Simulation summary

* CsCl-type CoTi(110) slab, 6.3 Å slab: GGA-PBE ⟨dNN⟩ 2.499 Å, film thickness (nucleus to nucleus) 4.292 Å, shortest nearest-neighbor distance 2.405 Å
* TlAlBr4 (C2/m): vdW-DF-cx calculated bandgap energy 2.51 eV
* α-quartz-type BeF2, oxygen substituting for fluorine, 5.56% O-doped: r²SCAN net μ_spin per cell 1 Bohr magnetons, maximum site-projected spin moment 0.747 Bohr magnetons
* beta-SiC, phosphorus substituting for carbon, 6.25% P-doped: GGA-PBE (remark: doubtful) net μ_spin per cell 0.339 Bohr magnetons, maximum site-projected spin moment 0.003 Bohr magnetons
* Ga5N2P2As(11-20) slab (R3m), 5.4 Å slab: GGA-PBE electron affinity 4.41 eV
* ordered CsMg0.5Cd0.5Br3(10-10) slab (P-3m1), 6.6 Å slab: r²SCAN valence band maximum below the vacuum level 6.08 eV
* intermetallic AuCuAl2 (P2_1/m), cadmium substituting for gold, 1-in-8 replacement: SevenNet-0 (machine-learned potential) ΔE_sub 1.00 eV
* intermetallic RuCuAl4(100) slab (I422), 9.0 Å slab: vdW-DF-C09 calculated bandgap energy 0.00 eV
* aluminum antimonide AlSb (P3m1), germanium substituting for aluminum, 1-in-18 replacement: HSE06+D3(BJ) (remark: doubtful) net μ_spin per cell 1 Bohr magnetons
* intermetallic NiCuAl (Imm2), neutral aluminum vacancy defect, supercell size: 27 atoms, reference: pure elements: r²SCAN (remark: doubtful: it includes the strain energy of another functional's geometry) formation enthalpy 2.69 eV
* calcium tin oxide Ca2SnO4 (Pbam), (010) slab, 4.8 Å slab: GGA-PBEsol ⟨dNN⟩ 2.102 Å, film thickness (nucleus to nucleus) 3.528 Å, shortest nearest-neighbor distance 2.040 Å
* ordered LiZnAs0.75P0.25 (P-43m), gallium substituting for zinc, 25% Ga-doped: DFT-LDA calculated highest occupied to lowest unoccupied eigenvalue gap 0.000 eV
* layered LiCoO2 (R-3m), lead substituting for lithium, doped with 12.5% lead and biaxially strained by +2% in the (0001) plane: GGA-PBE unit-cell edge length a 2.905 Å, cell length c 14.62 Å, average distance from the dopant site to its 6 nearest neighbors 2.364 Å, relative variation of the volume per atom 5.494 %
* 3R-NbSe2 (R3m): DFT-LDA mean Fermi velocity ⟨vF⟩ 2.644 10⁵ m/s
* ordered PbS0.5Se0.5(100) slab (Pmn2_1), 8.6 Å slab: GGA-PBE valence band maximum below the vacuum level 4.43 eV
* vanadium iron bromide VFeBr6 (R3), 2D sheet, 1L nanosheet: rev-vdW-DF2 (remark: not the ground state) ⟨dNN⟩ 2.514 Å, vertical distance between the top and bottom atoms 2.903 Å, unit-cell edge length a 6.392 Å
* TaNbCN (R3m), neutral Ta-on-Nb antisite, 28-atom cell, from the pure elements: PET-OMAD-S (machine-learned potential) formation enthalpy 0.03 eV
* Sc4InN5 (C2/m): GGA-PBEsol unit-cell edge length a 10.54 Å, lattice constant b 3.194 Å, cell length c 7.790 Å, ρ 5.299 g cm⁻³, ⟨dNN⟩ 2.208 Å, β (conventional cell) 119.3 °
* Heusler Co2FeGe (Fm-3m), (110) surface, 6.0 Å film: GGA-PBEsol ⟨dNN⟩ 2.394 Å, film thickness (nucleus to nucleus) 4.247 Å, shortest nearest-neighbor distance 2.348 Å
* zirconium silicide Zr2Si (I4/mcm), (101) slab, 4.1 Å slab: DFT-LDA (remark: doubtful: it includes the strain energy of another functional's geometry) surface energy 2.34 J m⁻²
* ordered Ge1.5Si1.5N4 (P-6): AM05 calculated max. energy gap near EF 3.371 eV, calculated highest occupied to lowest unoccupied eigenvalue gap 3.371 eV
* YSc2InN4 (I-4m2), neutral N vacancy (next to 1 In, 3 Sc and 2 Y), 32-atom cell: GGA-PBEsol average nearest-neighbor outward relaxation at the defect site 0.042 Å, largest host-atom relaxation distance 0.155 Å
* magnesium zinc sulfide MgZn2S3 (Cm), neutral sulfur vacancy defect (site 1 of 6), 36-atom supercell: GGA-PBE average nearest-neighbor outward relaxation at the defect site -0.103 Å, largest host-atom relaxation distance 0.835 Å
* gallium indium phosphide Ga2InP3 (P3m1), titanium substituting for gallium (site 1 of 2), 1-in-8 replacement: r²SCAN ΔE_sub 0.27 eV
* RbZrFeAs2 (I-4m2), (100) surface, 4.2 Å film: GGA-PBEsol ⟨dNN⟩ 2.635 Å, shortest nearest-neighbor distance 2.362 Å
* scheelite HfGeO4, aluminum substituting for germanium, 25% Al-doped: GGA-PBEsol net μ_spin per cell 0.994 Bohr magnetons, maximum site-projected spin moment 0.074 Bohr magnetons
* intermetallic HfTi2(110) slab (C2/m), 5.7 Å slab: GGA-PBE calculated bandgap energy 0.00 eV
* lutetium scandium nickel antimonide LuScNi2Sb2 (R3m), (11-20) slab, 6.5 Å slab: GGA-PBE WF 3.82 eV
* titanium niobium silicide TiNbSi4 (Pmma), (100) slab, 3.6 Å slab: DFT-LDA (remark: doubtful: it includes the strain energy of another functional's geometry) surface energy 2.05 J m⁻²
* rock-salt BaSe (Fm-3m), (001) surface, 9.9 Å film: PET-OMat-S (machine-learned potential) surface energy 0.29 J m⁻²
* ordered GaSe0.5S0.5 (R3m): HSE06@PBE calculated max. energy gap near EF 1.871 eV, calculated highest occupied to lowest unoccupied eigenvalue gap 1.871 eV
* Na2Cd3Se3S (R3m): GGA-PBEsol hole effective mass mh* harmonically averaged over directions 0.322 m_e, enthalpy of mixing ΔH_mix from the P-43m end members Na2Cd3S4 and Na2Cd3Se4 -0.295 meV per atom